Crystal	Space group	Functional	Remark	Alloy formation enthalpy from the R-3m parent compounds Li3LaAg4 and Li3LaAu4 [meV/atom]
Li3LaAg2Au2	C2/m	optPBE-vdW	doubtful: it includes the strain energy of another functional's geometry	-44.06